Calculated properties

Formula, Space group, Case, Functional, Remark, Result, lab value
Ag₃CuAl₂(110) slab, "P4mm, No. 99", 4.3 Å thick film, PET-OMAD-S (machine-learned potential), -, surface energy γ 1.14 J/m², -
Ca₃PtAl₃Sn₂(10-10) slab, "P-62m, No. 189", 6.3 Å thick film, r2SCAN, doubtful, electronic DOS in a window of about ±0.2 eV centered on the Fermi energy 0.716 states/eV per atom, -
Cs₂RuCl₆, "Fm-3m, No. 225", -, HSE06, -, calculated HOMO-LUMO gap 1.838 eV; maximum spin magnetic moment on a single atom 1.459 μB, -
ScMnGe, "P31m, No. 157", "neutral carbon interstitial, 27 atoms/cell", HSE12s, -, electronic DOS in a window of about ±0.4 eV centered on the Fermi energy 0.352 states/eV per atom; spin polarisation near the Fermi level -63.49 %; net spin magnetic moment per cell 35.45 μB; maximum spin magnetic moment on a single atom 4.285 μB, -
AlB2-type ScB₂, "P6/mmm, No. 191", "potassium incorporated on the scandium sublattice, 1 in every 8 substituted", r2SCAN, -, electronic DOS in a window of about ±0.4 eV centered on the Fermi energy 0.275 states/eV per atom, -
Y3PSe2, P-3m1, -, r2SCAN, -, electronic DOS in a window of about ±0.2 eV centered on the Fermi energy 0.381 states/eV per atom, -
InGa₅P₃Sb₃, "P1, No. 1", "neutral antimony vacancy (site 3 of 3), 24-site supercell, all Δμ = 0 relative to the elemental phases", MACE-MPA-0 (machine-learned potential), -, formation enthalpy 1.81 eV, -
In₅AlP₆, "C2, No. 5", "neutral phosphorus interstitial, 36 atoms/cell", LDA, -, calculated HOMO-LUMO gap 0.000 eV, -
Nb2In, I4/mmm, "Cr substituting for Nb, 1 in 18", TM, doubtful: it includes the strain energy of another functional's geometry, substitutional energy 0.71 eV, -
V3NiO8, C2, -, LDA, -, electronic DOS in a window of about ±0.4 eV centered on the Fermi energy 0.511 states/eV per atom; maximum spin magnetic moment on a single atom 0.000 μB, -
Sm₂SbO₂, "I4/mmm, No. 139", -, PBEsol, -, cell volume per atom 20.2 Å3/atom, -
Sr₂Ag₂ZrS₅, "C2/m, No. 12", -, HSE06, -, cell volume per atom 22.6 Å3/atom, -
RbAlPH, "P6₃mc, No. 186", -, HSE03, -, calculated bandgap energy 2.79 eV, -
Ba₃SiO₅, "I4/mcm, No. 140", "iridium incorporated on the silicon sublattice, 1 in every 4 substituted", PBEsol, -, calculated HOMO-LUMO gap 0.240 eV, -
Gd₃GaO, "Pm-3m, No. 221", -, r2SCAN, -, electronic DOS in a window of about ±0.4 eV centered on the Fermi energy 0.611 states/eV per atom; spin polarisation near the Fermi level 23.09 %; maximum spin magnetic moment on a single atom 6.984 μB, -
Pb₂HgO₂Cl₂(010) slab, "C2/m, No. 12", 9.7 Å thick film, r2SCAN, -, calculated bandgap energy 3.03 eV, -
ordered Cs₀.₃₇₅Na₀.₆₂₅Te, "Cm, No. 8", -, r2SCAN, "doubtful: the cells may differ in a second way, such as a distortion that only some of them made, so their differences needn't come from the stated change", calculated bandgap energy 0.84 eV, -
In₃AsS₃(010) slab, "Cm, No. 8", 6.1 Å thick film, HSE06, -, surface energy γ 0.43 J/m², -
orthorhombic LaGaO₃, "Pnma, No. 62", "mercury incorporated on the gallium sublattice, 1 in every 8 substituted", HSE06, -, calculated largest Eg near the Fermi energy 2.943 eV; calculated HOMO-LUMO gap 1.198 eV; net spin magnetic moment per cell 1 μB; maximum spin magnetic moment on a single atom 0.265 μB, "undoped LaGaO3 (orthorhombic perovskite, Pnma): band gap = 4.4 eV"
monoclinic NaOH, P21/m, "Mg substituting for Na, 1 in 8", r2SCAN, -, unit-cell parameter a 3.303 Å; length of lattice vector b 3.307 Å; lattice parameter c 7.227 Å; average distance from the dopant site to its 11 nearest neighbors 2.433 Å; volumetric strain based on volume per atom 24.73 %, -
MoSi2-type Au2Al, I4/mmm, "(101) surface, 15.6 Å film", PBEsol, -, WF 4.84 eV, -
La2C2O, C2/c, "(010) surface, 4.3 Å film", LDA, doubtful: it includes the strain energy of another functional's geometry, surface energy γ 0.99 J/m², -
Ta3Pd2, I4/mmm, -, HISS, -, electronic DOS in a window of about ±0.4 eV centered on the Fermi energy 0.494 states/eV per atom, -
Hf₃Ru₂Ni(110) slab, "P4/mmm, No. 123", 4.5 Å thick film, r2SCAN, -, electronic DOS in a window of about ±0.2 eV centered on the Fermi energy 0.592 states/eV per atom, -
LiO(11-20) slab, "P-6m2, No. 187", 6.2 Å thick film, HSE06, -, E_vac − E_CBM 0.93 eV, -
Hf3Zr2Ti2N7, C2/m, "(100) surface, 9.8 Å film", r2SCAN, -, ⟨dNN⟩ 2.116 Å; height difference between the highest and lowest nuclei in the film 9.074 Å; minimum nearest-neighbour distance 1.978 Å, -
Mn₂Pd₃Ag₆, "C2/m, No. 12", -, WC, -, magnetic moment per atom 0.79 μB per atom, -
15R-SiC, R3m, "Se substituting for Si (site 3 of 5), 1 in 35", SevenNet-0+D3(BJ) (machine-learned potential), -, substitutional energy 3.55 eV, -
Al2S2ClBr, Cm, "N substituting for S (site 2 of 2), 1 in 12", r2SCAN+rVV10, -, substitutional energy 2.35 eV, -
Y₃VO₇, "C222₁, No. 20", "neutral oxygen vacancy (site 1 of 5), 44-site supercell, all Δμ = 0 relative to the elemental phases", PBEsol, -, formation enthalpy 5.51 eV, -
Hf₃Se, "Cmcm, No. 63", -, N12, doubtful: it includes the strain energy of another functional's geometry, E_form -0.58 eV per atom, -
Mn₂CrGeS₆, "R3, No. 146", "neutral copper interstitial, 30 atoms/cell", PBEsol+DMFT, -, maximum dynamically screened moment of a d shell in the paramagnetic state 4.210 μB; largest unscreened (instantaneous) d-shell local moment 4.291 μB, -